{"formula": "α-cristobalite SiO2(101) with 4.9 single silanols per nm²", "case": "reaction O-Ti(OEt)3* + H2O → O-Ti(OH)(OEt)2* + EtOH (co-reactant's ligand exchange; following O-H* + Ti(OEt)4 → O-Ti(OEt)3* + EtOH; the grafted Ti is bonded to one O of the surface), 1.63 nm² cell", "xc": "r2SCAN+rVV10", "change in zero-point energy from the adsorbed initial state to the transition state [eV]": -0.10, "zero-point energy correction to the transition-state energy relative to the separated reactants [eV]": 0.03, "ZPE correction to E_ads (before reaction) [eV]": 0.13, "zero-point energy correction to the reaction energy (separated reactants to separated products) [eV]": 0.06}